Relaxed structures from a DFT study of the reaction SiHCl3(g) + H* → SiHCl2* + HCl(g) (exchange with a surface group; the two bonds swap partners) at a surface Ge atom on H-covered Ge(001)-2×1

They can include metastable forms and reference structures, such as a clean host or a free molecule. Learned potentials proposed many of the starting structures, and made any amorphous part.

A slab (Cl3Ge112H49Si), relaxed in r2SCAN+rVV10 with the first 64 atoms held:
165
Lattice="16.001 0 0 0 16.001 0 0 0 27.5" pbc="T T F"
H 2 0.829 6
H 6 0.829 6
H 10.001 0.829 6
H 14.001 0.829 6
H 2 3.171 6
H 6 3.171 6
H 10.001 3.171 6
H 14.001 3.171 6
H 2 4.829 6
H 6 4.829 6
H 10.001 4.829 6
H 14.001 4.829 6
H 2 7.171 6
H 6 7.171 6
H 10.001 7.171 6
H 14.001 7.171 6
H 2 8.83 6
H 6 8.83 6
H 10.001 8.83 6
H 14.001 8.83 6
H 2 11.172 6
H 6 11.172 6
H 10.001 11.172 6
H 14.001 11.172 6
H 2 12.83 6
H 6 12.83 6
H 10.001 12.83 6
H 14.001 12.83 6
H 2 15.172 6
H 6 15.172 6
H 10.001 15.172 6
H 14.001 15.172 6
Ge 2 2 7
Ge 6 2 7
Ge 10.001 2 7
Ge 14.001 2 7
Ge 2 6 7
Ge 6 6 7
Ge 10.001 6 7
Ge 14.001 6 7
Ge 2 10.001 7
Ge 6 10.001 7
Ge 10.001 10.001 7
Ge 14.001 10.001 7
Ge 2 14.001 7
Ge 6 14.001 7
Ge 10.001 14.001 7
Ge 14.001 14.001 7
Ge 0 2 8.414
Ge 4 2 8.414
Ge 8.001 2 8.414
Ge 12.001 2 8.414
Ge 0 6 8.414
Ge 4 6 8.414
Ge 8.001 6 8.414
Ge 12.001 6 8.414
Ge 0 10.001 8.414
Ge 4 10.001 8.414
Ge 8.001 10.001 8.414
Ge 12.001 10.001 8.414
Ge 0 14.001 8.414
Ge 4 14.001 8.414
Ge 8.001 14.001 8.414
Ge 12.001 14.001 8.414
Ge 4.032 0 9.823
Ge 7.969 0 9.823
Ge 12.032 0 9.823
Ge 15.97 0 9.823
Ge 4.032 4 9.823
Ge 7.968 4.001 9.823
Ge 12.031 4 9.821
Ge 15.97 4 9.821
Ge 4.031 8 9.823
Ge 7.969 8 9.823
Ge 12.031 8 9.823
Ge 15.97 8 9.823
Ge 4.032 12.001 9.822
Ge 7.968 12.001 9.822
Ge 12.031 12.001 9.821
Ge 15.97 12.002 9.821
Ge 2 -0.001 11.149
Ge 10.001 -0.001 11.149
Ge 2.001 4 11.149
Ge 10 3.999 11.148
Ge 2 12.002 11.147
Ge 10 12.002 11.148
Ge 2 8 11.151
Ge 10 8 11.151
Ge 6 -0.001 11.321
Ge 14.001 0 11.321
Ge 6 4.002 11.323
Ge 14.001 3.997 11.316
Ge 6 8.001 11.322
Ge 14.001 8 11.319
Ge 6 12 11.322
Ge 14.001 12.004 11.315
Ge 1.999 2 12.512
Ge 10.001 2 12.512
Ge 2 5.999 12.513
Ge 10 5.998 12.513
Ge 1.999 10.003 12.51
Ge 10 10.003 12.511
Ge 2 14 12.513
Ge 10 14.001 12.513
Ge 6 2 12.782
Ge 14.001 2 12.783
Ge 6 6.003 12.788
Ge 14.001 5.995 12.776
Ge 6 10 12.785
Ge 14.001 10.005 12.774
Ge 6 14 12.785
Ge 14 14.001 12.782
Ge 0.118 2.001 14.073
Ge 3.882 1.999 14.07
Ge 8.119 2 14.07
Ge 11.882 2 14.073
Ge 0.114 5.995 14.067
Ge 3.881 6 14.079
Ge 8.12 6 14.078
Ge 11.886 5.995 14.067
Ge 0.113 10.006 14.064
Ge 3.88 10.003 14.072
Ge 8.12 10.003 14.073
Ge 11.887 10.006 14.065
Ge 0.118 14.001 14.072
Ge 3.882 13.999 14.074
Ge 8.119 14 14.074
Ge 11.883 14 14.072
Ge 0.752 0 15.333
Ge 3.247 0 15.333
Ge 8.753 0.001 15.333
Ge 11.248 0 15.333
Ge 0.752 4 15.335
Ge 3.248 3.996 15.336
Ge 8.752 3.997 15.336
Ge 11.248 4 15.335
Ge 0.732 8.001 15.32
Ge 3.222 8.005 15.32
Ge 8.778 8.004 15.32
Ge 11.268 8.001 15.32
Ge 0.75 12 15.333
Ge 3.246 12 15.337
Ge 8.754 12.001 15.337
Ge 11.25 12 15.333
H 0.215 -0.001 16.774
H 3.784 0.002 16.774
H 8.216 0.002 16.775
H 11.785 0 16.775
H 0.215 4.001 16.777
H 3.789 3.988 16.776
H 8.211 3.988 16.776
H 11.785 4.002 16.776
H 5.993 6.518 16.848
H 0.205 8.002 16.765
H 3.715 8.022 16.774
H 8.286 8.018 16.775
H 11.794 8.002 16.765
H 0.211 11.997 16.773
H 3.782 11.998 16.779
H 8.218 11.998 16.779
H 11.789 11.998 16.774
Si 5.992 6.873 18.274
Cl 6.003 8.894 18.498
Cl 4.332 6.108 19.162
Cl 7.64 6.089 19.168

A slab (Cl3Ge112H49Si), relaxed in r2SCAN+rVV10 with the first 64 atoms held:
165
Lattice="16.001 0 0 0 16.001 0 0 0 27.5" pbc="T T F"
H 2 0.829 6
H 6 0.829 6
H 10.001 0.829 6
H 14.001 0.829 6
H 2 3.171 6
H 6 3.171 6
H 10.001 3.171 6
H 14.001 3.171 6
H 2 4.829 6
H 6 4.829 6
H 10.001 4.829 6
H 14.001 4.829 6
H 2 7.171 6
H 6 7.171 6
H 10.001 7.171 6
H 14.001 7.171 6
H 2 8.83 6
H 6 8.83 6
H 10.001 8.83 6
H 14.001 8.83 6
H 2 11.172 6
H 6 11.172 6
H 10.001 11.172 6
H 14.001 11.172 6
H 2 12.83 6
H 6 12.83 6
H 10.001 12.83 6
H 14.001 12.83 6
H 2 15.172 6
H 6 15.172 6
H 10.001 15.172 6
H 14.001 15.172 6
Ge 2 2 7
Ge 6 2 7
Ge 10.001 2 7
Ge 14.001 2 7
Ge 2 6 7
Ge 6 6 7
Ge 10.001 6 7
Ge 14.001 6 7
Ge 2 10.001 7
Ge 6 10.001 7
Ge 10.001 10.001 7
Ge 14.001 10.001 7
Ge 2 14.001 7
Ge 6 14.001 7
Ge 10.001 14.001 7
Ge 14.001 14.001 7
Ge 0 2 8.414
Ge 4 2 8.414
Ge 8.001 2 8.414
Ge 12.001 2 8.414
Ge 0 6 8.414
Ge 4 6 8.414
Ge 8.001 6 8.414
Ge 12.001 6 8.414
Ge 0 10.001 8.414
Ge 4 10.001 8.414
Ge 8.001 10.001 8.414
Ge 12.001 10.001 8.414
Ge 0 14.001 8.414
Ge 4 14.001 8.414
Ge 8.001 14.001 8.414
Ge 12.001 14.001 8.414
Ge 4.031 0 9.821
Ge 7.969 0 9.822
Ge 12.034 0.001 9.82
Ge 15.97 0 9.822
Ge 4.031 4 9.821
Ge 7.969 4 9.821
Ge 12.034 3.999 9.82
Ge 15.969 4 9.822
Ge 4.031 8.001 9.823
Ge 7.969 8.001 9.824
Ge 12.03 8.002 9.824
Ge 15.97 8.001 9.824
Ge 4.032 12 9.823
Ge 7.969 12 9.824
Ge 12.031 11.999 9.823
Ge 15.97 12 9.824
Ge 2 0 11.148
Ge 10.003 0.003 11.145
Ge 2 4 11.148
Ge 10.003 3.998 11.144
Ge 2 8.002 11.151
Ge 9.999 8.005 11.153
Ge 2.001 11.998 11.151
Ge 10 11.997 11.152
Ge 5.999 0.001 11.318
Ge 14.001 0.001 11.319
Ge 5.999 3.999 11.317
Ge 14.001 4 11.319
Ge 6 8.004 11.323
Ge 13.999 8.001 11.321
Ge 6 11.998 11.323
Ge 14 12 11.321
Ge 2 2 12.511
Ge 10.001 2.001 12.511
Ge 1.999 5.999 12.511
Ge 10.006 5.997 12.503
Ge 2.003 10 12.519
Ge 9.99 10.001 12.527
Ge 2.001 14.001 12.511
Ge 10.007 14.004 12.503
Ge 6 2 12.781
Ge 14 2 12.782
Ge 5.997 5.999 12.777
Ge 14 5.999 12.781
Ge 5.999 10.001 12.793
Ge 13.997 10 12.785
Ge 5.999 14.002 12.778
Ge 14.001 14.002 12.78
Ge 0.118 2 14.071
Ge 3.882 2 14.071
Ge 8.118 2.002 14.07
Ge 11.882 2.001 14.072
Ge 0.116 5.999 14.069
Ge 3.881 5.999 14.07
Ge 8.12 5.995 14.052
Ge 11.882 6 14.07
Ge 0.115 10 14.073
Ge 3.883 9.998 14.087
Ge 8.11 10.004 14.099
Ge 11.879 10.001 14.079
Ge 0.117 14.002 14.069
Ge 3.882 14 14.071
Ge 8.122 14.007 14.053
Ge 11.884 14.002 14.069
Ge 0.752 0 15.331
Ge 3.247 0 15.331
Ge 8.751 -0.001 15.326
Ge 11.247 0 15.33
Ge 0.752 4 15.332
Ge 3.248 4 15.331
Ge 8.75 4.004 15.328
Ge 11.246 4.001 15.332
Ge 0.749 7.997 15.331
Ge 3.243 7.993 15.339
Ge 8.753 7.982 15.323
Ge 11.245 7.997 15.336
Ge 0.747 12.002 15.331
Ge 3.242 12.005 15.337
Ge 8.754 12.023 15.33
Ge 11.247 12.005 15.335
H 0.216 -0.002 16.773
H 3.783 0 16.774
H 11.78 -0.001 16.773
H 0.216 3.999 16.774
H 3.784 4.002 16.774
H 8.211 4.008 16.769
H 11.78 4.004 16.775
H 8.215 7.908 16.758
H 0.21 7.994 16.773
H 3.768 7.975 16.784
H 11.772 7.99 16.781
H 0.211 12.005 16.773
H 3.767 12.017 16.784
H 11.779 12.011 16.779
H 8.221 12.09 16.766
H 8.212 15.992 16.767
Cl 6.06 10.071 17.608
Cl 9.174 9.997 18.814
Si 7.225 9.566 19.197
Cl 7.026 7.581 19.572
H 6.786 10.335 20.365

A slab (Cl3Ge112H49Si), relaxed in r2SCAN+rVV10 with the first 64 atoms held:
165
Lattice="16.001 0 0 0 16.001 0 0 0 27.5" pbc="T T F"
H 2 0.829 6
H 6 0.829 6
H 10.001 0.829 6
H 14.001 0.829 6
H 2 3.171 6
H 6 3.171 6
H 10.001 3.171 6
H 14.001 3.171 6
H 2 4.829 6
H 6 4.829 6
H 10.001 4.829 6
H 14.001 4.829 6
H 2 7.171 6
H 6 7.171 6
H 10.001 7.171 6
H 14.001 7.171 6
H 2 8.83 6
H 6 8.83 6
H 10.001 8.83 6
H 14.001 8.83 6
H 2 11.172 6
H 6 11.172 6
H 10.001 11.172 6
H 14.001 11.172 6
H 2 12.83 6
H 6 12.83 6
H 10.001 12.83 6
H 14.001 12.83 6
H 2 15.172 6
H 6 15.172 6
H 10.001 15.172 6
H 14.001 15.172 6
Ge 2 2 7
Ge 6 2 7
Ge 10.001 2 7
Ge 14.001 2 7
Ge 2 6 7
Ge 6 6 7
Ge 10.001 6 7
Ge 14.001 6 7
Ge 2 10.001 7
Ge 6 10.001 7
Ge 10.001 10.001 7
Ge 14.001 10.001 7
Ge 2 14.001 7
Ge 6 14.001 7
Ge 10.001 14.001 7
Ge 14.001 14.001 7
Ge 0 2 8.414
Ge 4 2 8.414
Ge 8.001 2 8.414
Ge 12.001 2 8.414
Ge 0 6 8.414
Ge 4 6 8.414
Ge 8.001 6 8.414
Ge 12.001 6 8.414
Ge 0 10.001 8.414
Ge 4 10.001 8.414
Ge 8.001 10.001 8.414
Ge 12.001 10.001 8.414
Ge 0 14.001 8.414
Ge 4 14.001 8.414
Ge 8.001 14.001 8.414
Ge 12.001 14.001 8.414
Ge 4.032 0 9.823
Ge 7.969 0 9.823
Ge 12.032 0 9.823
Ge 15.969 0 9.823
Ge 4.031 4 9.822
Ge 7.969 4 9.822
Ge 12.032 4 9.822
Ge 15.969 4 9.822
Ge 4.031 8 9.823
Ge 7.969 8 9.822
Ge 12.032 8 9.823
Ge 15.969 8.001 9.823
Ge 4.032 12.001 9.822
Ge 7.969 12.001 9.822
Ge 12.032 12.001 9.822
Ge 15.97 12.001 9.822
Ge 2 0 11.149
Ge 2 4 11.149
Ge 10 3.999 11.147
Ge 2 8 11.149
Ge 10 8 11.15
Ge 2 12.001 11.149
Ge 10 12.002 11.146
Ge 10.001 -0.001 11.15
Ge 6.001 -0.001 11.321
Ge 14 0 11.321
Ge 6 4 11.32
Ge 14.001 3.999 11.32
Ge 6.001 8 11.32
Ge 14 8 11.32
Ge 6 12.001 11.32
Ge 14.001 12.002 11.319
Ge 2 2 12.512
Ge 10.001 2 12.512
Ge 2 6 12.512
Ge 10 5.998 12.51
Ge 2 10 12.512
Ge 10.001 10.003 12.508
Ge 2 14.001 12.512
Ge 10 14 12.513
Ge 6.001 2 12.782
Ge 14 2 12.783
Ge 6 6 12.782
Ge 14 5.999 12.781
Ge 6.001 10.001 12.782
Ge 14.001 10.002 12.78
Ge 6.001 14 12.784
Ge 14 14.001 12.783
Ge 0.118 2 14.071
Ge 3.882 1.999 14.071
Ge 8.119 2.001 14.07
Ge 11.882 2.001 14.074
Ge 0.117 6 14.071
Ge 3.882 6 14.071
Ge 8.119 5.999 14.071
Ge 11.881 5.999 14.069
Ge 0.117 10.001 14.07
Ge 3.882 10.001 14.072
Ge 8.121 10.004 14.068
Ge 11.882 10.001 14.067
Ge 0.118 14.001 14.071
Ge 3.882 14 14.071
Ge 8.119 13.999 14.075
Ge 11.882 13.999 14.073
Ge 0.752 0 15.332
Ge 3.247 -0.001 15.332
Ge 8.753 0.001 15.332
Ge 11.248 0 15.333
Ge 0.752 4 15.333
Ge 3.247 4 15.332
Ge 8.752 3.999 15.335
Ge 11.248 4.001 15.337
Ge 0.75 8 15.331
Ge 3.246 8 15.331
Ge 8.759 8.002 15.322
Ge 11.259 8.001 15.329
Ge 0.752 12.001 15.332
Ge 3.247 12.001 15.332
Ge 8.755 11.998 15.337
Ge 11.25 11.998 15.334
H 8.182 8.008 16.749
H 0.216 -0.001 16.774
H 3.783 0 16.774
H 8.217 0.003 16.774
H 11.784 0.001 16.775
H 0.217 3.999 16.775
H 3.783 4.001 16.774
H 8.207 3.988 16.773
H 11.785 4.001 16.779
H 0.214 8 16.773
H 3.781 8 16.774
H 11.827 8.005 16.753
H 0.216 11.999 16.774
H 3.783 12.001 16.775
H 8.218 11.992 16.779
H 11.791 12 16.774
Cl 10.068 6.288 18.726
Cl 10.076 9.626 18.812
H 7.794 7.948 19.315
Si 9.236 7.938 19.576
Cl 9.564 7.885 21.579

A slab (Cl2Ge112H48Si), relaxed in r2SCAN+rVV10 with the first 64 atoms held:
163
Lattice="16.001 0 0 0 16.001 0 0 0 27.5" pbc="T T F"
H 2 0.829 6
H 6 0.829 6
H 10.001 0.829 6
H 14.001 0.829 6
H 2 3.171 6
H 6 3.171 6
H 10.001 3.171 6
H 14.001 3.171 6
H 2 4.829 6
H 6 4.829 6
H 10.001 4.829 6
H 14.001 4.829 6
H 2 7.171 6
H 6 7.171 6
H 10.001 7.171 6
H 14.001 7.171 6
H 2 8.83 6
H 6 8.83 6
H 10.001 8.83 6
H 14.001 8.83 6
H 2 11.172 6
H 6 11.172 6
H 10.001 11.172 6
H 14.001 11.172 6
H 2 12.83 6
H 6 12.83 6
H 10.001 12.83 6
H 14.001 12.83 6
H 2 15.172 6
H 6 15.172 6
H 10.001 15.172 6
H 14.001 15.172 6
Ge 2 2 7
Ge 6 2 7
Ge 10.001 2 7
Ge 14.001 2 7
Ge 2 6 7
Ge 6 6 7
Ge 10.001 6 7
Ge 14.001 6 7
Ge 2 10.001 7
Ge 6 10.001 7
Ge 10.001 10.001 7
Ge 14.001 10.001 7
Ge 2 14.001 7
Ge 6 14.001 7
Ge 10.001 14.001 7
Ge 14.001 14.001 7
Ge 0 2 8.414
Ge 4 2 8.414
Ge 8.001 2 8.414
Ge 12.001 2 8.414
Ge 0 6 8.414
Ge 4 6 8.414
Ge 8.001 6 8.414
Ge 12.001 6 8.414
Ge 0 10.001 8.414
Ge 4 10.001 8.414
Ge 8.001 10.001 8.414
Ge 12.001 10.001 8.414
Ge 0 14.001 8.414
Ge 4 14.001 8.414
Ge 8.001 14.001 8.414
Ge 12.001 14.001 8.414
Ge 4.032 0 9.822
Ge 7.969 0 9.823
Ge 12.033 0 9.822
Ge 15.97 0 9.823
Ge 4.031 4 9.823
Ge 7.967 4.001 9.823
Ge 12.029 4 9.822
Ge 15.969 3.999 9.82
Ge 4.031 8 9.823
Ge 7.968 8.001 9.824
Ge 12.032 8 9.822
Ge 15.97 8.001 9.823
Ge 4.033 12 9.823
Ge 7.968 12 9.823
Ge 12.035 12.002 9.819
Ge 15.973 12.001 9.823
Ge 10.001 0.002 11.148
Ge 1.999 3.997 11.147
Ge 9.997 4.002 11.15
Ge 10 8.003 11.15
Ge 10.004 12.008 11.142
Ge 2 15.997 11.149
Ge 2 8.001 11.151
Ge 2.003 11.997 11.152
Ge 6 -0.001 11.321
Ge 14.001 -0.002 11.32
Ge 5.999 4.001 11.324
Ge 14 3.995 11.314
Ge 5.999 8.003 11.323
Ge 14 8.001 11.318
Ge 5.999 11.998 11.325
Ge 14.003 12.004 11.316
Ge 1.999 1.997 12.51
Ge 9.999 2.002 12.512
Ge 1.995 5.997 12.509
Ge 9.996 6.004 12.515
Ge 2.007 9.999 12.519
Ge 10.012 10.01 12.503
Ge 2.002 13.998 12.514
Ge 10.003 14.004 12.51
Ge 5.998 2 12.784
Ge 14 1.999 12.78
Ge 5.99 6.004 12.787
Ge 14 5.994 12.77
Ge 5.997 9.998 12.792
Ge 14.004 10.006 12.776
Ge 6 14.001 12.784
Ge 14.001 14 12.783
Ge 0.116 1.997 14.069
Ge 3.879 1.997 14.072
Ge 8.118 1.999 14.073
Ge 11.882 1.998 14.07
Ge 0.109 5.994 14.063
Ge 3.871 5.999 14.075
Ge 8.111 5.996 14.08
Ge 11.886 5.993 14.061
Ge 0.116 10.003 14.067
Ge 3.882 9.991 14.093
Ge 8.13 10.014 14.056
Ge 11.89 10.013 14.067
Ge 0.119 13.998 14.073
Ge 3.883 13.996 14.076
Ge 8.121 14 14.066
Ge 11.883 13.999 14.072
Ge 0.75 -0.001 15.332
Ge 11.249 -0.001 15.331
Ge 0.747 3.998 15.328
Ge 3.24 3.996 15.333
Ge 8.756 3.996 15.339
Ge 11.251 4 15.331
Ge 0.729 7.996 15.321
Ge 3.219 7.99 15.341
Ge 8.78 8.011 15.316
Ge 11.278 8 15.316
Ge 0.752 11.998 15.335
Ge 3.249 11.998 15.343
Ge 8.753 12.007 15.336
Ge 11.245 12.004 15.34
Ge 3.246 15.998 15.334
Ge 8.754 15.999 15.331
H 0.213 0 16.773
H 3.781 0.003 16.777
H 11.784 0.002 16.774
H 0.21 3.997 16.77
H 3.774 3.997 16.776
H 8.224 3.995 16.783
H 11.788 4.006 16.773
H 0.189 7.995 16.761
H 3.708 7.962 16.794
H 11.804 7.991 16.76
H 0.21 11.996 16.775
H 3.782 12.004 16.786
H 8.208 12.018 16.77
H 11.785 12.004 16.78
H 8.218 15.996 16.773
Si 8.007 8.322 17.533
Cl 6.233 9.371 17.466
H 7.759 7.116 18.352
Cl 9.382 9.472 18.546
